{"formula": "Heusler LiAg2Sn(110)", "sg": "Fm-3m", "xc": "r²SCAN", "remark": "on (110), nearest to Li", "r2SCAN E_act for CO2_ads dissociation [eV]": 1.30, "energy barrier for dissociating gaseous CO2 on the surface (r²SCAN) [eV]": 1.044, "r2SCAN dissociative adsorption energy of CO2 (adjacent fragments) [eV]": 0.87, "CO2 dissociation TS energy (r2SCAN) [eV]": 1.04}
{"formula": "BaIn2Te4", "sg": "I422", "xc": "r²SCAN+rVV10", "modulus of rigidity (G) [GPa]": 16, "Young's modulus (Y) [GPa]": 39}
{"formula": "Ho2O2Se", "sg": "P-3m1", "xc": "HSE", "remark": "4f levels left out", "theoretical VBM–CBM gap [eV]": 3.17}
{"formula": "Sc6TeO12", "sg": "R-3", "xc": "r²SCAN", "hole self-trapping energy [eV]": 0.67, "STH level depth [eV]": 1.96}
{"formula": "U3NbC4", "sg": "Pm-3m", "xc": "optB86b-vdW", "magnetic moment per atom [μB per atom]": 0.00}
{"formula": "HfTi5C5", "sg": "C2/m", "xc": "r²SCAN", "magnetic moment per atom [μB per atom]": 0.00}
{"formula": "Sr2CuGeSi2(010)", "sg": "Fmmm", "xc": "GGA-PBEsol", "work function [eV]": 2.11}
{"formula": "NaYMg30O32", "sg": "P4/mmm", "xc": "r²SCAN", "modulus of rigidity (G) [GPa]": 126, "Young's modulus (Y) [GPa]": 301}
{"formula": "Sc5Se2", "sg": "C2/c", "xc": "r²SCAN+rVV10", "mean atomic volume [Å³ per atom]": 21.8}
{"formula": "Ba2Hf3Nb4O18", "sg": "P21/c", "xc": "HSE", "theoretical lowest direct bandgap [eV]": 4.97}
{"formula": "BeGeN2", "sg": "Pna21", "xc": "r²SCAN+rVV10", "ΔEf [eV atom⁻¹]": -0.81}
{"formula": "RuIn15As16", "sg": "I-43m", "xc": "r²SCAN+rVV10", "ΔEf [eV atom⁻¹]": -0.29}
{"formula": "Ag2BeSnTe4", "sg": "I-42m", "xc": "HSE06 with spin-orbit coupling where it matters, at 300 K", "HSE06 density-of-states hole mass mdh [m0]": 0.15}
{"formula": "NdRhCl", "sg": "P-3m1", "case": "no spin", "xc": "rev-vdW-DF2", "mean atomic volume [Å³ per atom]": 25.6}
{"formula": "ZrNbTe4", "sg": "C2/m", "xc": "r²SCAN", "mean atomic volume [Å³ per atom]": 30.2}
{"formula": "ordered Hf0.5Zr2.5N2", "sg": "C2/m", "case": "He in an interstitial position", "xc": "r²SCAN", "binding energy of a single interstitial He atom [eV]": -2.40, "volume occupied by a single inserted He atom [Å³]": 4.4, "ΔM_tot of the cell on adding one He atom [Bohr magnetons]": 0.00}